Calculated properties

B1 K1 Mg1 O3 (space group P213) by DD-r2SCANH => difference between the lowest direct and fundamental band gaps (E_dir − E_g) in DD-r2SCANH 0.15 eV